Computed values

Formula & Space group & Case & Functional & Calculated energy gap [eV] \\
\hline
TlAgTi4(PO4)6 & R-3 & - & HSE & 3.97 \\
Ca3Si2P4 & P21/c & start: r²SCAN & GW (G₀W₀@r²SCAN) & 1.87 \\